Simulation summary

DFT (PBEsol) predicts that V4MoCr3 in Pmmm, #47 has a density of states within about 0.4 eV of the Fermi level of 0.955 states/eV per atom.
WC predicts that A15 Nb3Ir has a density of states within about 0.4 eV of the Fermi level of 0.773 states/eV per atom.
DFT-LDA gives a neutral Bi vacancy in Pt2BiSe3 in R-3m (48-atom cell) a density of states within about 0.4 eV of the Fermi level of 0.407 states/eV per atom.
HSE06 hybrid DFT gives a Si dopant on an As site (SiAs) (site 1 of 4) in Hf3Ni4As4 in P1, #1 (1/12 substitution) a density of states within about 0.4 eV of the Fermi level of 0.182 states/eV per atom.
BEEF-vdW predicts that a neutral Pt vacancy (VPt) (site 2 of 5) in ordered PtSe1.4Te0.6 in P3m1, #156 (45-atom simulation cell) has a density of states within about 0.4 eV of the Fermi level of 0.321 states/eV per atom.
DFT (PBEsol) predicts that a neutral Co antisite on the Fe site (CoFe) in Zr4FeCo in I422, #97 (24-atom simulation cell) has a density of states within about 0.4 eV of the Fermi level of 1.090 states/eV per atom.
HSE06 hybrid DFT predicts that MnFeCo2 in I-4m2, #119 has a density of states within about 0.4 eV of the Fermi level of 0.378 states/eV per atom, a spin polarisation near the Fermi level of -58.34 % and a largest spin moment on one atom of 3.686 μB.
HISS predicts that a neutral Pd vacancy (VPd) (4-fold site) in Ca2RhPd3Ge4 in P-4m2, #115 (40-atom simulation cell) has a density of states within about 0.4 eV of the Fermi level of 0.306 states/eV per atom.
HSE06 hybrid DFT predicts that a neutral Ge antisite on the Ga site (GeGa) (site 3 of 3) in Sr2Zn3Ga4Ge in P-4m2, #115 (30-atom simulation cell) has a density of states within about 0.4 eV of the Fermi level of 0.278 states/eV per atom.
HSE06 hybrid DFT predicts that a Zn dopant on a Cu site (ZnCu) (next to 10 Co and 2 Cu) in Co3Cu2 in Cm, #8 (1/12 substitution) (remark: doubtful: the cells may be in different spin or electronic states, so their differences needn't come from the stated change) has a density of states within about 0.4 eV of the Fermi level of 0.259 states/eV per atom, a spin polarisation near the Fermi level of -19.18 %, a net spin moment of the cell of 34.44 μB and a largest spin moment on one atom of 2.123 μB.
v2-sregTM predicts that InGa2Al2As5 in Cm, #8 has a density of states within about 0.4 eV of the Fermi level of 0.450 states/eV per atom.
r2SCAN meta-GGA gives a neutral W vacancy (VW) in ZrTiW2Si8 in C222, #21 (24-atom simulation cell) a density of states within about 0.4 eV of the Fermi level of 0.290 states/eV per atom.
r²SCAN+rVV10 gives a Si dopant on a Ge site (SiGe) (7-fold site) in Y2PtAl6Ge4 in R-3m, #166 (1/16 substitution) a density of states within about 0.4 eV of the Fermi level of 0.212 states/eV per atom.
HSE06 hybrid DFT gives Ba2Pd3AgSb4 in P-4m2, #115 a density of states within about 0.4 eV of the Fermi level of 0.384 states/eV per atom.
r²SCAN+SOC predicts that Ga substituting for In in CaInB2O6 in R-3 (1 in 4) has a density of states within about 0.4 eV of the Fermi level of 0.463 states/eV per atom.
DFT-LDA gives MgZr2In in I4/mmm, #139 a density of states within about 0.4 eV of the Fermi level of 0.890 states/eV per atom.